LDA+SOC run on Xe (Im-3m), at p = 4 GPa finished: theoretical band gap = 5.50 eV; vs experimental value: Xe (solid, Fm-3m) at ambient pressure: band gap 9.32 eV (4.2 K, exciton absorption series limit)
PBE0 run on NiGeF4 (C2/c) finished: theoretical band gap = 5.37 eV
MS2 run on CdSn2O2Cl2 (C2/m) finished: theoretical band gap = 2.04 eV
hybrid DFT (HSE06) run on Rb2AgF5 (P4/mmm), under uniaxial strain of -0.5% in the [100] direction (remark: doubtful) finished: theoretical band gap = 0.43 eV